| crystal | symmetry | case | functional | remark | ²⁹Si isotropic hf coupling (A_xx + A_yy + A_zz)/3 [MHz] | anisotropic HF interaction constant b for ²⁹Si (defined by A∥ = a + 2b) [MHz] |
|---|---|---|---|---|---|---|
| diamond cubic Si | Fd-3m | Cl on Si's site, charge 0, spin 1/2, about C1 symmetry, nucleus: Si with 4 Si at 2.35 to 2.36 Å, 6.81 Å from the atom with the most spin | PBEsol on HSE06 geometries | may be spin-contaminated; rough, as it's sensitive to the k-mesh; the isotropic part lacks core polarization | 2.84 | 0.29 |
| 4H-SiC | P63mc, No. 186 | Si-site Ca (Ca(Si)), 4H polytype, charge 0, spin 1, on the quasi-cubic site of Si, about Cs symmetry, nucleus: Si with 4 C at 1.86 to 1.91 Å, 1.86 Å from the atom with the most spin, mean of 4 alike | HSE06 | the isotropic part lacks core polarization | 14.2 | 0.26 |